formula & symmetry & system & theory & remark & result \\
\hline
hydroxylated α-cristobalite SiO2(101) (single silanols, 4.9 OH/nm²) & - & band of the skeletal bend at Mo bonded to three N and O (mixed with the Mo-N stretch of N bonded to C and Mo; skeletal bend at C bonded to three C and N; the higher in wavenumber of 2 such; one mode per cell) at the reacting site after the step O-H* + Mo(NtBu)2(NMe2)2 → O-Mo(NtBu)2(NMe2)* + HNMe2, 1.6 nm² surface cell & GGA-PBEsol & such values missed their lab check in r2SCAN+rVV10; the product may have lower forms & harmonic wavenumber 624 cm^-1 \\
ZrSiO4 & I41/amd & vacancy of O next to interstitial H, charge +1, Cs symmetry, local vibrational mode: the 2nd highest of 2, a bend or wag of H across its bond to Si, in a phonon gap & PBEsol at r2SCAN's lattice & its lab check passed, but had no case like this; the H fills the vacancy & harmonic wavenumber 704 cm^-1 \\
adsorbate-free Ru(0001) & - & gain peak (mostly the C-H stretch of CH3 bonded to N; the lower in wavenumber of 2 such) in the infrared difference spectrum (after less before, reacting groups only, field normal to the surface, 20 cm-1 line width) of the step Hf(NMe2)4 → Hf(NMe2)3* + NMe2*, 1.0 nm² surface cell & r2SCAN+rVV10 & such values missed their lab check in r2SCAN+rVV10; the product may have lower forms & harmonic wavenumber 2959 cm^-1 \\
bare Ta(110) & - & band of the bend of CH bonded to two C and two Ta (mixed with the C-C stretch of CH bonded to two C and Ta; the highest in wavenumber of 9 such; one mode per cell) at the reacting site after the step RuCp2 → Ru(C5H5)* + C5H5*, 1.2 nm² cell & r2SCAN+rVV10 & such values missed their lab check in r2SCAN+rVV10; the product may have lower forms & harmonic wavenumber 1319 cm^-1; ω_harm (D in place of H) 1173 cm^-1 \\
Ge(100)-(2×1) surface made up of H–Ge–Ge–SH dimers with all SH groups on one side of the row & - & band of the Ge-S stretch of SH bonded to Ge (2 modes per cell) at the reacting site before the step S-H* + SiMe3(NMe2) → S-SiMe3* + HNMe2, 1.3 nm² surface cell & rev-vdW-DF2 & - & intensity-weighted band centre (harmonic) 354 cm^-1 \\
cuprite (cuprous oxide) & - & (Va_O + N_O) complex, charge 0, Cs but nearly C2v symmetry, local vibrational mode: the 3rd highest of 3 & HSE06 at r2SCAN's lattice & its lab check passed, but had no case like this; may lie within the host's longitudinal optical band & harmonic wavenumber 669 cm^-1 \\
clean p(2×2)-reconstructed Si(100) surface with asymmetric dimers & - & gain peak (mostly the antisymmetric deformation of CH3 bonded to N) in the infrared difference spectrum (after less before, reacting groups only, field normal to the surface, 20 cm-1 line width) of the step Hf(NEtMe)4 → Hf(NEtMe)3* + NEtMe*, 1.2 nm² surface cell & r2SCAN+rVV10 & the product may have lower forms & harmonic wavenumber 1448 cm^-1 \\
adsorbate-free Rh(111) & - & band of the skeletal bend at Mo bonded to five F and three Rh (mixed with the Mo-F stretch of F bonded to Mo and Rh; the higher in wavenumber of 2 such; one mode per cell) at the reacting site after the step MoF6 → MoF5* + F*, 1.0 nm² surface cell & r2SCAN+rVV10 & such values missed their lab check in r2SCAN+rVV10; the product may have lower forms & harmonic wavenumber 356 cm^-1 \\
cubic yttrium oxide & Ia-3 & (O_i + O_i) complex, charge -2, C1 symmetry, local vibrational mode: the highest of 4, mainly a stretch of O-O & HSE06 at r2SCAN's lattice & its lab check passed, but had no case like this & harmonic wavenumber 983 cm^-1 \\
zinc-blende gallium arsenide & F-43m & N_i, charge +1, Cs symmetry, local vibrational mode: the 2nd highest of 3 & r²SCAN & the structure may be metastable in r2SCAN & harmonic wavenumber 638 cm^-1; harmonic vibrational frequency (64-site supercell, single k-point) 645 cm^-1; harmonic frequency ω with nitrogen-15 substituted for the defect's nitrogen-14 atom 618 cm^-1 \\
4H-silicon carbide & P63mc & (Si_C + Mg_Si) complex, 4H polytype, charge +4, Cs symmetry, local vibrational mode: the 2nd highest of 2 found about its light atoms, mostly of atoms other than the defect's Si, in a phonon gap & r²SCAN & its lab check passed, but had no case like this; further local modes may be missing & harmonic wavenumber 651 cm^-1; ω_harm (defect ²⁸Si → ³⁰Si) 650 cm^-1 \\
orthorhombic disilicon dinitride oxide & Cmc21 & (P_Si + P_Si) complex, charge -2, C1 symmetry, local vibrational mode: the 2nd highest of 2, mostly of atoms other than the defect's P, in a phonon gap & r²SCAN & its lab check passed, but had no case like this & harmonic wavenumber 823 cm^-1 \\
cubic magnesium oxide & Fm-3m & (Ga_Mg + B_Mg) complex, charge +2, Cs symmetry, local vibrational mode: the 2nd highest of 4 & HSE06 at r2SCAN's lattice & its lab check passed, but had no case like this & harmonic wavenumber 1178 cm^-1 \\
amorphous HfO2 with 6.7 OH per nm² & - & band of the bend of OH bonded to two Hf (mixed with the Hf-O stretch of OH bonded to two Hf; the 6th highest in wavenumber of 6 such; one mode per cell) at the reacting site before the step O-H* + O-HfCl3* → (O)2HfCl2* + HCl (earlier: HfCl4 binds at O-H and loses Cl as HCl), 1.2 nm² cell & rev-vdW-DF2 & such values missed their lab check in r2SCAN+rVV10; one small patch, and a learned potential made the glass & harmonic wavenumber 477 cm^-1 \\
zinc-blende ZnS & F-43m & interstitial H next to interstitial H, charge 0, D2d symmetry, local vibrational mode: the 3rd highest of 4, mainly a rattling of the whole H2 molecule & RPBE at r2SCAN's lattice & - & harmonic vibrational frequency (64-site supercell, single k-point) 652 cm^-1 \\
zinc-blende aluminum arsenide & - & (Si_Al + Si_Al) complex, charge 0, Cs symmetry, local vibrational mode: the highest of 6 found about its light atoms & PBEsol at r2SCAN's lattice & the defect has a further local mode, which wasn't calculated; may lie within the host's longitudinal optical band & harmonic vibrational frequency (64-site supercell, single k-point) 401 cm^-1 \\
adsorbate-free Mo(110) & - & band of the Mo-C stretch of C bonded to three Mo, O and Ru (one mode per cell) at the reacting site after the step Ru(dmbd)(CO)3 → Ru(dmbd)(CO)2* + CO* (dmbd = 2,3-dimethylbutadiene), 1.1 nm² surface cell & rev-vdW-DF2 & such values missed their lab check in r2SCAN+rVV10; the product may have lower forms & harmonic wavenumber 465 cm^-1 \\
2H-tungsten diselenide & P63/mmc & (O_Se + N_Se) complex, 2H polytype, at the measured lattice, charge -1, C3v symmetry, local vibrational mode: the 3rd highest of 5, shared by the defect's N and O & r²SCAN & - & harmonic wavenumber 515 cm^-1; harmonic frequency ω with nitrogen-15 substituted for the defect's nitrogen-14 atom 508 cm^-1; ¹⁸O-labelled mode wavenumber in the harmonic approximation (label replacing the ¹⁶O of the defect) 497 cm^-1 \\
Si0.5Ge0.5(100) bearing OH at the Si end and H at the Ge end of each dimer, zigzagging along the dimer row & - & band of the antisymmetric C-H stretch of CH3 bonded to Si (6 modes per cell) at the reacting site after the step O-H* + SiMe3(NMe2) → O-SiMe3* + HNMe2, 1.2 nm² surface cell & rev-vdW-DF2 & one random arrangement of the alloy; the product may have lower forms & intensity-weighted band centre (harmonic) 3007 cm^-1 \\
OH-terminated α-Al2O3(0001) with 15.3 bridging OH nm⁻² & - & band of the bend of CH bonded to two C (mixed with the C-C stretch of CH bonded to two C; the 2nd highest in wavenumber of 9 such; one mode per cell) at the reacting site after the step O-H* + SiPh(OMe)3 → O-SiPh(OMe)2* + MeOH, 1.4 nm² surface cell & rev-vdW-DF2 & such values missed their lab check in r2SCAN+rVV10; the product may have lower forms & harmonic wavenumber 1417 cm^-1 \\
zircon-type hafnium silicate & - & (Ti_Hf + Al_Si) complex, charge -1, Cs symmetry, local vibrational mode: the highest of 2, in a phonon gap & PBEsol at r2SCAN's lattice & its lab check passed, but had no case like this & harmonic wavenumber 815 cm^-1 \\
fluorite calcium fluoride & - & (H_i + H_i) complex, charge 0, D3d symmetry, local vibrational mode: the 3rd highest of 3, mainly a rattling of the whole H2 molecule & HSE06 at r2SCAN's lattice & - & harmonic wavenumber 601 cm^-1 \\
β-gallium oxide & - & (Va_O + Be_Ga) complex, charge -1, at a 6-fold site of Ga and a 3-fold site of O, C1 but nearly Cs symmetry, local vibrational mode: the 2nd highest of 2 & PBEsol at r2SCAN's lattice & its lab check passed, but had no case like this & harmonic wavenumber 851 cm^-1 \\
InGaZnO4 (amorphous, surface OH: 6.9 nm⁻²) & - & band of the torsion of OH bonded to Ga (one mode per cell) at the reacting site after the step O-HfCl3* + H2O → O-HfCl2(OH)* + HCl (earlier: HfCl4 binds at O-H and loses Cl as HCl), 1.2 nm² surface cell & GGA-PBEsol & such values missed their lab check in r2SCAN+rVV10; one small patch, and a learned potential made the glass; other bonds also changed, which the equation doesn't show; the product may have lower forms & harmonic wavenumber 464 cm^-1 \\
wurtzite gallium nitride & P63mc & (Be_i + Fe_Ga) complex, charge 0, Cs symmetry, local vibrational mode: the highest of 4 found about its light atoms & PBEsol at r2SCAN's lattice & - & harmonic wavenumber 939 cm^-1 \\
Ir(111) with 0.25 ML of O in fcc hollows, (2×2) & - & band of the wag of CH2 bonded to C and Ir (one mode per cell) at the reacting site after the step Pt(MeCp)Me3 → C9H15Pt* + H* (Pt(MeCp)Me3 dissociates at a C-H bond of the ring's methyl), 1.0 nm² surface cell & r2SCAN+rVV10 & such values missed their lab check in r2SCAN+rVV10; the product may have lower forms & harmonic wavenumber 1120 cm^-1 \\
A-type lanthanum oxide & - & (Zr_La + N_O) complex, charge -2, at a 6-fold site of O, Cs symmetry, local vibrational mode: the only one, mainly a stretch of Zr-N & r²SCAN & its lab check passed, but had no case like this & harmonic wavenumber 589 cm^-1; harmonic frequency ω with nitrogen-15 substituted for the defect's nitrogen-14 atom 585 cm^-1 \\
3C-gallium phosphide & - & (Va_Ga + Si_Ga) complex, charge 0, Cs symmetry, local vibrational mode: the 2nd highest of 4 & r²SCAN & the ground state's spin is unsure; a nearby empty level may soften the modes too much & harmonic wavenumber 443 cm^-1; harmonic vibrational frequency (64-site supercell, single k-point) 436 cm^-1; ω_harm (defect ²⁸Si → ³⁰Si) 435 cm^-1 \\
m-zirconia & - & (Ga_Zr + C_O) complex, charge +3, at a 3-fold site of O, C1 symmetry, local vibrational mode: the highest of 3, an asymmetric O-C-O stretch & RPBE at r2SCAN's lattice & its lab check passed, but had no case like this & harmonic wavenumber 1428 cm^-1 \\